Calculations on an In atom (neighbours O at 2.06, 2.06, 2.07 and 2.09 Å; nearest metal Ga at 3.28 Å; 3.86 Å from the defect) at an O vacancy (charge +1; the missing O was bonded to 3 In; nearest metals In at 2.1 Å, In at 2.3 Å, In at 2.5 Å, Ga at 3.2 Å and Zn at 3.6 Å) in low-density amorphous InGaZnO4 (4.75 g/cm³) with r²SCAN (remark: a learned potential made the glass; it may ionize in a larger cell; this form is never the stable one in HSE06) yield a local s spin magnetization inside the PAW sphere of 0.009 electrons, a p component of the local spin magnetization in the PAW sphere of 0.000 electrons and a d contribution to the atomic spin moment inside the PAW sphere of 0.000 electrons.